Simulation summary

Calculations on ZnZrSb₂ [#123] with DFT (r2SCAN) yield a plasma frequency of 5.20 eV, an rms band velocity at the Fermi level of 8.29 ×10⁵ m/s, a ρλ of 15.9 ×10⁻¹⁶ Ω m², an ωp,min of 4.73 eV, a ħω_p (max) of 6.03 eV and a best-axis ρλ of 12.4 ×10⁻¹⁶ Ω m². With DFT (r2SCAN), we obtain for Hf2ZnAl5 [Pbam] a plasma frequency of 5.25 eV, an rms band velocity at the Fermi level of 7.69 ×10⁵ m/s, a ρλ of 15.1 ×10⁻¹⁶ Ω m², an ωp,min of 5.17 eV, a ħω_p (max) of 5.38 eV and a best-axis ρλ of 14.9 ×10⁻¹⁶ Ω m². With DFT (r2SCAN), we obtain for Ga₂Ni₅La [#71] a plasma frequency of 3.82 eV, an rms band velocity at the Fermi level of 3.91 ×10⁵ m/s, a ρλ of 14.1 ×10⁻¹⁶ Ω m², an ωp,min of 3.12 eV, a ħω_p (max) of 4.18 eV and a best-axis ρλ of 12.4 ×10⁻¹⁶ Ω m². Calculations on Ca₃Te₂ [#166] with r2SCAN+rVV10 yield a plasma frequency of 1.76 eV, an rms band velocity at the Fermi level of 4.06 ×10⁵ m/s, a ρλ of 69.3 ×10⁻¹⁶ Ω m², an ωp,min of 0.56 eV, a ħω_p (max) of 2.11 eV and a best-axis ρλ of 47.8 ×10⁻¹⁶ Ω m². With r2SCAN+U, we obtain for AgCuPdF6 [P42nm] a plasma frequency of 1.31 eV, an rms band velocity at the Fermi level of 2.06 ×10⁵ m/s, a ρλ of 61.7 ×10⁻¹⁶ Ω m², an ωp,min of 0.53 eV, a ħω_p (max) of 1.56 eV and a best-axis ρλ of 43.7 ×10⁻¹⁶ Ω m². With DFT (r2SCAN), we obtain for Hf2Ta2C3 [C2/m] a plasma frequency of 3.57 eV, an rms band velocity at the Fermi level of 4.80 ×10⁵ m/s, a ρλ of 20.3 ×10⁻¹⁶ Ω m², an ωp,min of 2.76 eV, a ħω_p (max) of 4.11 eV and a best-axis ρλ of 14.9 ×10⁻¹⁶ Ω m². Calculations on BaPtAl [Pnma] with DFT (r2SCAN) yield a plasma frequency of 2.90 eV, an rms band velocity at the Fermi level of 3.81 ×10⁵ m/s, a ρλ of 24.0 ×10⁻¹⁶ Ω m², an ωp,min of 2.39 eV, a ħω_p (max) of 3.53 eV and a best-axis ρλ of 17.7 ×10⁻¹⁶ Ω m². With DFT (r2SCAN), we obtain for ZnRh₅Zr₆ [#71] a plasma frequency of 3.30 eV, an rms band velocity at the Fermi level of 3.39 ×10⁵ m/s, a ρλ of 16.3 ×10⁻¹⁶ Ω m², an ωp,min of 2.71 eV, a ħω_p (max) of 3.65 eV and a best-axis ρλ of 13.2 ×10⁻¹⁶ Ω m². Calculations on Au₇Mg₁₂Ca₂ [#174] with DFT (r2SCAN) yield a plasma frequency of 4.56 eV, an rms band velocity at the Fermi level of 6.49 ×10⁵ m/s, a ρλ of 16.6 ×10⁻¹⁶ Ω m², an ωp,min of 4.18 eV, a ħω_p (max) of 5.24 eV and a best-axis ρλ of 12.6 ×10⁻¹⁶ Ω m². With DFT (r2SCAN), we obtain for La2NiAg3 [Pmm2] a plasma frequency of 3.99 eV, an rms band velocity at the Fermi level of 4.40 ×10⁵ m/s, a ρλ of 14.5 ×10⁻¹⁶ Ω m², an ωp,min of 3.60 eV, a ħω_p (max) of 4.31 eV and a best-axis ρλ of 12.1 ×10⁻¹⁶ Ω m². Calculations on Ga₂Zn₂CaSr [#164] with DFT (r2SCAN) yield a plasma frequency of 3.85 eV, an rms band velocity at the Fermi level of 6.71 ×10⁵ m/s, a ρλ of 23.5 ×10⁻¹⁶ Ω m², an ωp,min of 3.75 eV, a ħω_p (max) of 3.89 eV and a best-axis ρλ of 23.2 ×10⁻¹⁶ Ω m². With DFT (r2SCAN), we obtain for Zn₃MgSr₂ [#44] a plasma frequency of 4.72 eV, an rms band velocity at the Fermi level of 5.70 ×10⁵ m/s, a ρλ of 13.7 ×10⁻¹⁶ Ω m², an ωp,min of 4.66 eV, a ħω_p (max) of 4.76 eV and a best-axis ρλ of 13.1 ×10⁻¹⁶ Ω m². Calculations on Cu₂V₃ [#139] with DFT (r2SCAN) yield a plasma frequency of 3.23 eV, an rms band velocity at the Fermi level of 2.82 ×10⁵ m/s, a ρλ of 14.1 ×10⁻¹⁶ Ω m², an ωp,min of 2.63 eV, a ħω_p (max) of 3.49 eV and a best-axis ρλ of 11.8 ×10⁻¹⁶ Ω m². With DFT (r2SCAN), we obtain for Ag3AmS3 [R-3] a plasma frequency of 1.07 eV, an rms band velocity at the Fermi level of 1.45 ×10⁵ m/s, a ρλ of 68.2 ×10⁻¹⁶ Ω m², an ωp,min of 0.97 eV, a ħω_p (max) of 1.23 eV and a best-axis ρλ of 52.6 ×10⁻¹⁶ Ω m². Calculations on Ag₂RhBa₄ [#12] with DFT (r2SCAN) yield a plasma frequency of 2.21 eV, an rms band velocity at the Fermi level of 3.65 ×10⁵ m/s, a ρλ of 39.2 ×10⁻¹⁶ Ω m², an ωp,min of 1.78 eV, a ħω_p (max) of 2.41 eV and a best-axis ρλ of 32.3 ×10⁻¹⁶ Ω m². Calculations on InAu₆Hf₂ [#12] with DFT (r2SCAN) yield a plasma frequency of 3.89 eV, an rms band velocity at the Fermi level of 6.63 ×10⁵ m/s, a ρλ of 22.9 ×10⁻¹⁶ Ω m², an ωp,min of 3.14 eV, a ħω_p (max) of 4.48 eV and a best-axis ρλ of 16.9 ×10⁻¹⁶ Ω m².